compound, space group, theory, remark, energy of mixing from BaTiS3 and BaNbS3 in the P63/mmc structure [meV/atom]
Ba2TiNbS6, P-3m1, LAK, doubtful: it includes the strain energy of another functional's geometry, -17.65